{"formula": "silicon dangling bond with C_2O back-bonds near the interface of a SiO₂ layer on 3C-SiC(001)", "case": "0.8 Å into the 3C-SiC from interface 1, total charge 0, reaction: Si• + H2O → Si-OH + H", "xc": "HISS + transition-state theory with a kT/h prefactor", "remark": "one path at one site in one model; the bonds that change differ from those named; a higher saddle may be missing; not checked against measurements", "order of magnitude, log10(k/s⁻¹), of the forward rate with zero-point vibrational energy correction at 125 °C": -16.8, "order of magnitude, log10(k/s⁻¹), of the forward rate with zero-point vibrational energy correction at 400 °C": -4.4}
{"formula": "a Si dangling bond (backed by three O) near the interface of SiO2 on Si(001) (model 4)", "case": "3.8 Å into the amorphous SiO2 from interface 1, total charge +1, reaction: Si-H + H on an anion → bare Si + H2", "xc": "HSE06 + transition-state theory with a kT/h prefactor", "remark": "one path at one site in one model; the bonds that change differ from those named; the reactants have a lower arrangement; this method missed its lab check", "order of magnitude, log10(k/s⁻¹), of the forward rate with zero-point vibrational energy correction at 125 °C": 7.9, "order of magnitude, log10(k/s⁻¹), of the forward rate with zero-point vibrational energy correction at 400 °C": 10.2}
{"formula": "pristine Si-O bond near the interface of HfO₂/SiO₂ on Si-lattice-strained Si₀.₇₅Ge₀.₂₅(001)", "case": "1.7 Å into the amorphous SiO2 from interface 1, the upper (001) face of Si0.75Ge0.25 against SiO2, total charge 0, reaction: among the atoms of Si-O + H2O, a step that breaks Hf-O and O-H and forms O-H and Si-O", "xc": "HISS + transition-state theory with a kT/h prefactor", "remark": "one path at one site in one model; a more direct path may be much lower; an end point may not be fully relaxed; not checked against measurements", "order of magnitude, log10(k/s⁻¹), of the forward rate with zero-point vibrational energy correction at 125 °C": -26.4, "order of magnitude, log10(k/s⁻¹), of the forward rate with zero-point vibrational energy correction at 400 °C": -10.1, "log10 k_−1 (k_−1 in s⁻¹, reverse step, ZPE-corrected) at 125 °C": 5.3, "log10 k_−1 (k_−1 in s⁻¹, reverse step, ZPE-corrected) at 400 °C": 8.7}
{"formula": "O vacancy near the interface of SiO₂ on the polar faces of Al₀.₂₅Ga₀.₇₅N", "case": "3.0 Å into the amorphous SiO2 from interface 1, the metal face, (0001), of Al0.25Ga0.75N against SiO2, total charge 0, reaction: Si-Si + H2O → Si-OH + H-Si", "xc": "r²SCAN+rVV10 + transition-state theory with a kT/h prefactor", "remark": "one path at one site in one model; may include a change elsewhere in the stack; not checked against measurements", "order of magnitude, log10(k/s⁻¹), of the forward rate with zero-point vibrational energy correction at 125 °C": -28.1, "order of magnitude, log10(k/s⁻¹), of the forward rate with zero-point vibrational energy correction at 400 °C": -11.1, "log10 k_−1 (k_−1 in s⁻¹, reverse step, ZPE-corrected) at 125 °C": -21.0, "log10 k_−1 (k_−1 in s⁻¹, reverse step, ZPE-corrected) at 400 °C": -6.9}